Calculated properties

compound & space group & case & functional & remark & result & experimental value \\
\hline
Pd2ZrPb3 & Fmm2 & - & GGA-PBEsol & - & density of states within about 0.2 eV of the Fermi energy 0.597 states/eV per atom; Voigt–Reuss–Hill shear modulus 22.28 GPa; modulus of elasticity (Hill average) 61.91 GPa; Poisson's ratio νH in the Hill approximation 0.390; vL (polycrystal) 3.233 km s⁻¹; aggregate shear-wave velocity VS 1.375 km s⁻¹ & - \\
Co5 Ir1 & No. 123 & -1% isotropic strain within the (001) plane & MACE-MPA-0 (machine-learned potential) & - & volume 11.6 Å³ per atom & - \\
BScN2 & P-3m1 & - & rev-vdW-DF2 & - & volume 11.9 Å³ per atom & - \\
Al2 La1 Pd2 & No. 129 & +0.5% isotropic strain within the (001) plane & HSE & - & density of states within about 0.2 eV of the Fermi energy 0.478 states/eV per atom; ΔE vs. the undeformed cell 0.232 meV atom⁻¹; mean in-plane stress σ∥ (positive = tensile) 0.600 GPa & - \\
Au2 Cu1 Zn1 & No. 123 & - & r²SCAN & - & density of states within about 0.2 eV of the Fermi energy 0.260 states/eV per atom & - \\
Zn5Se4Te & P3m1 & - & SevenNet-l3i5 (machine-learned potential) & - & formation energy from the elements -0.64 eV per atom & - \\
Co2Pt7 & P-31m & - & PBEsol+DMFT & - & long-time d-shell moment in the paramagnet (maximum over sites) 1.602 Bohr magnetons; instantaneous d-shell moment (maximum over sites) 1.897 Bohr magnetons & - \\
Cd3PbS4 & Pm-3m & - & GGA-PBEsol & - & density of states within about 0.2 eV of the Fermi energy 0.130 states/eV per atom; Voigt–Reuss–Hill shear modulus 32.92 GPa; modulus of elasticity (Hill average) 86.07 GPa; elastic stiffness coefficient c11 134.1 GPa; elastic stiffness coefficient c12 44.55 GPa; elastic stiffness coefficient c44 26.76 GPa & - \\
Gd2S3-type Y2O3 & No. 62 & uniaxial strain ∥ [010]: -3% & GGA-PBEsol & - & computed band gap 2.60 eV & unstrained Y2O3 (Ia-3): band gap = 5.6 eV (approximate value) \\
Al1 Ni1 Ta6 & No. 200 & - & r²SCAN & - & volume 16.8 Å³ per atom & - \\
Cr1 F6 Hf1 & No. 139 & alternating spin-up and spin-down (101) planes & HSEsol & - & computed band gap 4.04 eV & - \\
CoAu2Sn2 & P3m1 & - & PET-OMat-S (machine-learned potential) & doubtful: it relaxed to a cell whose proportions differ from the given one's by over 8% & lowest q = 0 optical phonon frequency ν_opt (minus sign if imaginary) 59.21 1/cm & - \\
Cu3 Pt4 Sn1 & No. 139 & - & r²SCAN & - & density of states within about 0.2 eV of the Fermi energy 0.322 states/eV per atom & - \\
CdB2O4 & I4/m & - & MACE-MPA-0 (machine-learned potential) & without LO-TO splitting & maximum zone-center phonon frequency (no LO-TO splitting) 1089 1/cm & - \\
Ag & No. 229 & uniaxial strain ∥ [001]: +3.6% & HSE12s & - & density of states within about 0.2 eV of the Fermi energy 0.242 states/eV per atom; mean Fermi velocity ⟨vF⟩ 16.00 10⁵ m/s & - \\
Cd1 Ge1 Se4 Zn1 & No. 82 & -1.5% isotropic strain within the (001) plane & r²SCAN & doubtful & orientationally averaged effective hole mass (harmonic average) 0.344 m_0 & - \\
Br2 Pd1 & No. 205 & - & DFT-LDA & - & B0 88 GPa & - \\
Co3 Ni4 Ru1 Si4 & No. 2 & +2% biaxial (100) strain at constant perpendicular cell length & HSE & - & density of states within about 0.4 eV of the Fermi energy 0.504 states/eV per atom & - \\
Zr4TiTaN6 & Amm2 & -2% biaxial strain in the (100) plane & r²SCAN & - & density of states within about 0.4 eV of the Fermi energy 0.338 states/eV per atom; ΔE vs. the undeformed cell 18.25 meV atom⁻¹; mean in-plane stress σ∥ (positive = tensile) -12.90 GPa & - \\
Ag1 Al1 O4 Pb1 & No. 82 & - & MACE-MPA-0 (machine-learned potential) & - & formation energy from the elements -1.45 eV per atom & - \\
CsNa2As & R-3m & - & MACE-MPA-0 (machine-learned potential) & - & Debye temperature from elastic constants 175.0 K & - \\
Co1 Ta1 W6 & No. 123 & using the TaW6Mo cell parameters & HSE & - & computed band gap 0.00 eV & - \\
rhombohedral double perovskite Ba2BiTaO6 & - & applied [1-100]–[0001] shear of +1.2% & DFT-LDA & doubtful & orientationally averaged effective hole mass (harmonic average) 0.413 m_0 & - \\
Ge1 Li2 S4 Zn1 & No. 121 & - & r²SCAN & - & computed smallest valence-to-conduction band gap at the same k-point 2.637 eV & Ge1 Li2 S4 Zn1 (β, monoclinic, Pc): band gap = 3.49 eV \\